zinc-blende magnesium sulphide, element: Mg
functional: DFT (r2SCAN)
mean screening shift of Mg 2p3/2: 1.68 eV